Calculated properties

ωB97M-V/C-PCM//B3LYP-D4 gives the cleavage of the In–P bond by HF in water for the In(OH)2(H2O)-PH2 cluster model of InP (2 additional explicit waters, etchant concentration 1 mol/L, via initial coordination of the entering group to the metal) (remark: this method missed its lab check; includes the metal's uptake of water; the metal may hold too few waters) a free energy of the product complex with respect to the isolated reactants at 25 °C of -3.3 kJ/mol.
ωB97M-V/C-PCM//B3LYP-D4 gives the aqueous reaction SiF3-N(SiH3)2 + F⁻ (Si–N cleavage, SiN_x cluster model) (plus 2 explicit H2O, etchant conc. 1 M, proceeding associatively) (remark: this method missed its lab check) a free energy of the product complex with respect to the isolated reactants at 25 °C of -74.5 kJ/mol.
PBE0-D3(BJ)/SMD//B3LYP-D4 predicts that the aqueous cleavage of the In-O bond of In(OH)2(H2O)-OSn(OH)3 (a cluster model of an oxide of In, Ga, Zn or Sn, such as IGZO or ITO) by acid hydrolysis with H3O⁺ (hydrolytic pathway, 1 M etchant, 3 added explicit waters) (remark: this method missed its lab check; includes the metal's uptake of water; the metal may hold too few waters; forms with a further bridge, which can be much lower, were left out) has a free energy of the product complex with respect to the isolated reactants at 25 °C of -80.7 kJ/mol.
ωB97M-V/C-PCM//B3LYP-D4 gives aqueous Ge-O scission with HF as the etching species (Ge(OH)3-OSiH3 cluster for SiGe oxide) (plus 6 explicit H2O, etchant conc. 1 M, proceeding associatively) (remark: this method missed its lab check) a free energy of the product complex with respect to the isolated reactants at 25 °C of 24.8 kJ/mol.